First-principles data

Within MACE-MPA-0 (machine-learned potential), BaCa2Mg in P4mm is found to have an elastic constant C44 of 15.48 GPa, a Poisson's ratio (Hill average) of 0.272, a longitudinal speed of sound in a polycrystal of 3.460 km/s, a transverse speed of sound in a polycrystal of 1.935 km/s and an elastic Debye temperature of 184.7 K.